First-principles data

Formula, Symmetry, Functional, Incompressibility [GPa]
CaHfN2, R-3m, r2SCAN meta-GGA, 184
cubic ZrSrF6, Fm-3m, GGA-PBEsol, 51
CdIn2SiAsP3, Cm, PET-OMAD-S (machine-learned potential), 68
cubic ordered AlSb0.75As0.25, Pm-3m, HSE06 hybrid DFT, 73
tetragonal Al3CuNiRu, P4mm, GGA-PBEsol, 168
tetragonal Cu2PtMn, I4/mmm, PET-OMat-S (machine-learned potential), 147
monoclinic Ni10CoMn, C2/m, MEAM (force field), 187
tetragonal TiZrGe, I4/mmm, HSE06 hybrid DFT, 138
trigonal Al2Ga3InP6, P3m1, PET-OMat-S (machine-learned potential), 74
hexagonal GaInZn2Ti2, P-6m2, GGA-PBEsol, 114
tetragonal HgNaCsTe2, I-4m2, vdW-DF-C09, 21
ScInGaAl3P6, P3, GGA-PBEsol, 78
orthorhombic IrPtGe2, Pmc21, GGA-PBEsol, 184
trigonal Ni2LaMgSb2, P-3m1, SevenNet-0 (machine-learned potential), 80
triclinic PbIn2CaI5Br, P1, HSE06 hybrid DFT, 15
monoclinic Al2MoTi2, C2/m, PET-MAD-S 1.6 (machine-learned potential), 128